Computed values

Task: estimate the SevenNet-0 (machine-learned potential) result for Sc3InSi4O14 [#166].
Answer: formation energy -2.9 eV per atom

Q: What does PET-OMat-S (machine-learned potential) give for the (110) surface plane of FePt2Au intermetallic [#123] (3.9 Å thick film)?
A: The surface energy is 1.7 J/m².

Task: estimate the MS1 result for In8Te2Se3S3 [#8] (remark: doubtful: it includes the strain energy of another functional's geometry).
Answer: formation energy -0.5 eV per atom

Task: estimate the PBEsol result for zirconium silver germanide (ZrAgGe2) [#129].
Answer: volume 18 Å³ per atom

Task: estimate the HSE06 result for an antimony substitutional on palladium (11-fold site) in palladium germanide (Pd2Ge) [#157] (1 out of 18).
Answer: density of states within about 0.4 eV of the Fermi level 0.201 states/eV per atom

Task: estimate the r²SCAN result for a neutral Ba vacancy (site 4 of 4) in Ba4Au3Al [Pmm2] (32-atom cell).
Answer: density of states within about 0.4 eV of the Fermi level 0.721 states/eV per atom

Q: What does MVS give for Y2Pt2In3 intermetallic [#12]?
A: The density of states within about 0.4 eV of the Fermi level is 0.582 states/eV per atom.

Task: estimate the PBEsol result for the (11-20) surface plane of YNiCuZn intermetallic [#160] (4.1 Å thick film).
Answer: density of states within about 0.2 eV of the Fermi level 0.527 states/eV per atom

Task: estimate the HSE12 result for CsCaSbCl6 [#149].
Answer: computed smallest direct gap 4.740 eV

Task: estimate the HSE06 result for Nb substituting for Ga in hexagonal YGaO3 [P63cm] (1 in 6).
Answer: substitution energy 0.0 eV

Q: What does HISS give for the (110) surface plane of TaMo2 intermetallic [#123] (9.0 Å thick film) (remark: doubtful: it includes the strain energy of another functional's geometry)?
A: The surface energy is 3.3 J/m².

Task: estimate the BLYP result for the (100) surface plane of Hf2RuAu6 intermetallic [#12] (12.0 Å thick film).
Answer: work function 4.2 eV

Task: estimate the rev-vdW-DF2 result for a (100)-cut slab of NbIr2Cu intermetallic (thickness ≈ 8 Å, indexed as {110} in the underlying tetragonal cell).
Answer: work function 4.9 eV

Q: What does PET-OMat-S (machine-learned potential) give for the (100) surface of Ti2In3 [P4/m] (10.1 Å film)?
A: The surface energy is 1.0 J/m².

Task: estimate the r²SCAN+rVV10 result for the (100) surface plane of nickel niobium oxide (NiNbO4) [#12] (11.4 Å thick film).
Answer: surface energy 1.5 J/m²

Q: What does r²SCAN give for potassium yttrium scandium telluride (K2YScTe4) [#10]?
A: The lattice constant a is 7.628 Å, the lattice constant b is 4.399 Å and the lattice constant c is 8.539 Å.